DFT results

Within DFT (PBEsol), the (11-20) facet of rhombohedral CdCN2 [R-3m, No. 166] (5.3 Å film) is found to have an E_vac − E_VBM of 5.03 eV. Within r2SCAN meta-GGA, the (1 0 0) facet of orthorhombic Pt2Cu [Cmcm, No. 63] (7.5 Å film) is found to have a calculated VBM–CBM gap of 0.00 eV. Within HSE06 hybrid DFT, Cr2O3 [Immm] (remark: not the ground state) is found to have a magnetic moment of 1.20 μB per atom. Within rVV10, a freestanding sheet of trigonal GeGaSbSe [P3m1, No. 156] (1 layer) is found to have an electron effective mass of 0.15 m₀. The point defect Va_Co^{0} in monoclinic MgCoF5 [C2/c, No. 15] (28-atom cell) was studied in MS0 (remark: not the ground state), where its total spin magnetic moment of the cell equals 15 μB and its largest atomic spin magnetic moment equals 3.367 μB. Within DFT (PBEsol), hexagonal NaSrBi [P-62m, No. 189] (remark: doubtful: the gap is so narrow that the bands may be inverted) is found to have a hole eff. mass (directional harmonic avg.) of 0.085 m₀. Within vdW-DF-cx, orthorhombic Hf2O [Pnnm, No. 58] is found to have a DOS within ~0.2 eV of EF of 0.314 states/eV per atom. The (1 1 0) facet of cubic RbBaHgBi [F-43m, No. 216] (8.9 Å film) was studied in r2SCAN meta-GGA, where its E_vac − E_VBM equals 2.92 eV.